Task: estimate the DFT-PBE result for AlSc4Y2N7 (Imm2) (+2% uniaxial strain along [100]).
Answer: longest N–neighbour distance in the first coordination sphere 2.409 Å and mean transverse strain ε_trans -0.370 %

Task: estimate the DFT (r2SCAN) result for Sc2In3AlN6 (Pm) (-1% uniaxial strain along [100]).
Answer: longest N–neighbour distance in the first coordination sphere 2.383 Å and mean transverse strain ε_trans 0.252 %

Task: estimate the DFT-PBEsol result for AlScYN3 (Imm2).
Answer: longest N–neighbour distance in the first coordination sphere 2.361 Å

Task: estimate the DFT-PBEsol result for SnGe3Si2N8 (Pm) (-1.6% uniaxial strain along [010]).
Answer: longest N–neighbour distance in the first coordination sphere 2.007 Å and mean transverse strain ε_trans 0.317 %

Task: estimate the DFT-PBE result for AlGa2In2N5 (C222_1).
Answer: longest N–neighbour distance in the first coordination sphere 2.162 Å

Task: estimate the DFT-PBEsol result for TaZrHf6N8 (Fmm2) (+2% biaxial strain in the (100) plane).
Answer: longest N–neighbour distance in the first coordination sphere 2.315 Å and perpendicular strain ε⊥ along the (100) normal -1.037 %

Task: estimate the DFT-PBEsol result for Al7N2P3As2 (Imm2).
Answer: longest N–neighbour distance in the first coordination sphere 2.031 Å

Q: What does DFT-PBEsol give for FeLi3N2 (Ibam) (-1% uniaxial strain along [010])?
A: The longest N–neighbour distance in the first coordination sphere is 2.128 Å and the mean transverse strain ε_trans is 0.075 %.